Within binary-encounter-Bethe (BEB) theory on G0W0 levels//ωB97X-D3(BJ), gaseous nOctSH (name: 1-octanethiol) (remark: this method missed its lab check) is found to have a peak total electron-impact ionization cross section of 27.6 Å².
gaseous SiCl3(NEtMe) (name: trichloro(ethylmethylamino)silane) was studied in binary-encounter-Bethe (BEB) theory on G0W0 levels//ωB97X-D3(BJ) (remark: this method missed its lab check), where its peak total electron-impact ionization cross section equals 23.7 Å².
gaseous Zr(CH2SiMe3)Cl3 (name: trichloro(trimethylsilylmethyl)zirconium) was studied in binary-encounter-Bethe (BEB) theory on G0W0 levels//ωB97X-D3(BJ) (remark: not checked against measurements), where its peak total electron-impact ionization cross section equals 30.5 Å² and its electron energy at the peak of the ionization cross section equals 69 eV.
gaseous InMeI (name: iodo(methyl)indium) was studied in binary-encounter-Bethe (BEB) theory on Hartree-Fock orbitals with an ωB97M-V threshold (remark: this method missed its lab check), where its peak total electron-impact ionization cross section equals 12.7 Å².
Within binary-encounter-Bethe (BEB) theory on G0W0 levels//ωB97X-D3(BJ), gaseous SnCp2 (name: bis(cyclopentadienyl)tin) (remark: this method missed its lab check) is found to have a peak total electron-impact ionization cross section of 29.7 Å².
Within binary-encounter-Bethe (BEB) theory on Hartree-Fock orbitals with an ωB97M-V threshold, gaseous TeBr3 (name: tellurium tribromide) (remark: this method missed its lab check) is found to have a peak total electron-impact ionization cross section of 16.3 Å².
gaseous NiH(iPr-amd) (name: (N,N'-diisopropylacetamidinato)hydridonickel) was studied in binary-encounter-Bethe (BEB) theory on Hartree-Fock orbitals with an ωB97M-V threshold (remark: not checked against measurements; its ionization threshold is unsure), where its peak total electron-impact ionization cross section equals 26.7 Å² and its electron energy at the peak of the ionization cross section equals 80 eV.
Within binary-encounter-Bethe (BEB) theory on G0W0 levels//ωB97X-D3(BJ), gaseous AsCl2(NiPr2) (name: dichloro(diisopropylamino)arsine) (remark: this method missed its lab check) is found to have a peak total electron-impact ionization cross section of 30.5 Å².
gaseous BCl(NEtMe) (name: chloro(ethylmethylamido)boron) was studied in binary-encounter-Bethe (BEB) theory on G0W0 levels//ωB97X-D3(BJ) (remark: this method missed its lab check), where its peak total electron-impact ionization cross section equals 16.4 Å².
gaseous SnH(OMe) (name: hydrido(methoxo)tin) was studied in binary-encounter-Bethe (BEB) theory on G0W0 levels//ωB97X-D3(BJ) (remark: this method missed its lab check), where its peak total electron-impact ionization cross section equals 9.78 Å².
gaseous Zn(NHMe)2 (name: bis(methylamido)zinc) was studied in binary-encounter-Bethe (BEB) theory on G0W0 levels//ωB97X-D3(BJ) (remark: this method missed its lab check), where its peak total electron-impact ionization cross section equals 14.4 Å².
Within binary-encounter-Bethe (BEB) theory on Hartree-Fock orbitals with an ωB97M-V threshold, gaseous Si2Br6 (name: hexabromodisilane) (remark: this method missed its lab check) is found to have a peak total electron-impact ionization cross section of 27.4 Å².
Within binary-encounter-Bethe (BEB) theory on G0W0 levels//ωB97X-D3(BJ), gaseous SiH3(OtBu) (name: (tert-butoxy)silane) (remark: this method missed its lab check) is found to have a peak total electron-impact ionization cross section of 17.3 Å².
Within binary-encounter-Bethe (BEB) theory on G0W0 levels//ωB97X-D3(BJ), gaseous CoCp (name: (cyclopentadienyl)cobalt) (remark: not checked against measurements) is found to have a peak total electron-impact ionization cross section of 17.3 Å² and an electron energy at the peak of the ionization cross section of 80 eV.
gaseous SeMe(NHMe) (name: methyl(methylamido)selenium) was studied in binary-encounter-Bethe (BEB) theory on Hartree-Fock orbitals with an ωB97M-V threshold (remark: this method missed its lab check), where its peak total electron-impact ionization cross section equals 12.3 Å².
gaseous RhO3 (name: rhodium trioxide) was studied in binary-encounter-Bethe (BEB) theory on G0W0 levels//ωB97X-D3(BJ) (remark: not checked against measurements; spin-contaminated), where its peak total electron-impact ionization cross section equals 9.15 Å² and its electron energy at the peak of the ionization cross section equals 97 eV.